Crystal & Case & Method & Remark & Isotropic ⁸⁹Y hyperfine coupling a [MHz] & Axial ⁸⁹Y hyperfine coupling b (A∥ = a + 2b) [MHz] \\
\hline
bixbyite Y₂O₃ & N–Al complex (N_O–Al_Y), charge +2, spin 1/2, on the Y site with 6 O at a mean 2.28 Å, about C1 symmetry, nucleus: Y with 6 O at 2.19 to 2.54 Å, 3.47 Å from the atom with the most spin & DD-PBE0 on HSE06 geometries & the isotropic part lacks core polarization & -4.51 & -0.73 \\
m-ZrO₂ & H–Y complex (Hᵢ–Y_Zr), charge -1, spin 1/2, about C1 symmetry, nucleus: Y with 7 O at 2.16 to 2.36 Å, part of the defect, 4.25 Å from the atom with the most spin & PBEsol on HSE06 geometries & hardly checked against measurements for such a metal; this charge is never the stable one; the isotropic part lacks core polarization & 0.00 & -0.04 \\